We ran PBE on VKO3 in Pbcm, No. 57 and found that its electronic contribution to the dielectric constant is 3.16.

Experimentally, Mo2Bi2O9 (P21/c) has a static permittivity of 38 (ceramic, at microwave frequency). When β-Mo2Bi2O9 is calculated with HSE06+D3 (remark: D3 may have made this false), the static dielectric constant κ is 32.